DFT results

| Crystal | Symmetry | Theory | Result |
|---|---|---|---|
| BaWF6 | C2/m | HSE06 | max abs(m) in W atomic spheres 0.92 Bohr magnetons |
| Fe5Ti3O12 | P1 | HSE06 | max abs(m) in Fe atomic spheres 3.97 Bohr magnetons; max abs(m) in O atomic spheres 0.12 Bohr magnetons |
| Na2VBr4 | Cmmm | HSE06 | max abs(m) in V atomic spheres 2.62 Bohr magnetons |
| CsAgYCl6 | C2 | HSE06 | max abs(m) in Ag atomic spheres 0.43 Bohr magnetons; max abs(m) in Cl atomic spheres 0.13 Bohr magnetons |
| chromium orthoniobate | Pbcn | HSE06 | max abs(m) in Cr atomic spheres 2.46 Bohr magnetons |
| Mn2ZrF8 | C2/m | HSE06 | max abs(m) in Mn atomic spheres 4.26 Bohr magnetons |
| Ba2MnCrO6 | C2/m | HSE06 | max abs(m) in Mn atomic spheres 2.56 Bohr magnetons; max abs(m) in Cr atomic spheres 1.58 Bohr magnetons |
| Cs5CrCl8 | Cmmm | HSE06 | max abs(m) in Cr atomic spheres 2.79 Bohr magnetons |